Simulation summary

- LaAg₃Al (space group I4mm), indium-on-aluminum substitution, 1/5 substitution: optB88-vdW (remark: doubtful: it includes the strain energy of another functional's geometry) substitution energy 0.32 eV
- lutetium tantalate (space group P2/c), iridium-on-lutetium substitution, 1/4 substitution: r²SCAN+D3(BJ) substitution energy 9.56 eV
- Ir2CuZn5 (space group I4/mmm), Rh substituting for Ir, 1 in 8: HSE06 substitution energy -0.76 eV
- Mg₃Pb₅S₈ (space group Amm2), bismuth-on-magnesium substitution (site 1 of 2), 1/6 substitution: mBEEF (remark: doubtful: it includes the strain energy of another functional's geometry) substitution energy 3.38 eV
- RbKFe₂Se₄ (space group C2), antimony-on-selenium substitution (5-fold site), 1/16 substitution: WC (remark: doubtful: it includes the strain energy of another functional's geometry) substitution energy 2.06 eV
- ordered Cd₀.₈Zn₀.₂S (space group I4̄), arsenic-on-sulfur substitution (next to 4 Cd), 1/15 substitution: WC (remark: doubtful: it includes the strain energy of another functional's geometry) substitution energy 2.51 eV
- Ti₂VCN₂ (space group I4mm), oxygen-on-carbon substitution, 1/5 substitution: HSE06 (remark: doubtful: it includes the strain energy of another functional's geometry) substitution energy -6.03 eV
- α-tantalum hemicarbide, indium-on-tantalum substitution, 1/18 substitution: PET-OMat-S (machine-learned potential) substitution energy 3.25 eV